a-SiO2 with 4.1 OH/nm², etch step (*O)3Si(OH) + SF4(g) → (*O)3SiF + SF3(OH)(g) (SF4 replacing OH), initial first coordination shell of one Si: four O neighbors at 1.59, 1.61, 1.64, 1.65 Å, in-plane cell area 1.45 nm² by HSE06-D3(BJ)//r2SCAN+rVV10 (remark: r2SCAN+rVV10 missed its lab check on barriers; one patch of a glass that a learned potential made; one site of one small amorphous model; the surface is metastable, as it has a lower form) -> intrinsic activation energy (relative to the adsorbed reactant) 1.32 eV, TS energy relative to separated reactants 0.87 eV, reverse activation energy from the adsorbed products 1.45 eV
H-terminated Si(100)-(2×1), one H per surface dimer atom, reaction Si-H* + Ru(dmbd)(CO)3 → Si-Ru(CO)3(dmbd·H)* (Ru(dmbd)(CO)3 = tricarbonyl(2,3-dimethylbutadiene)ruthenium), supercell area of 1.18 nm² by r2SCAN+rVV10 (remark: this method missed its lab check on barriers; the saddle may be that of another motion) -> E_a from the adsorbed state 1.47 eV, TS energy relative to separated reactants 0.91 eV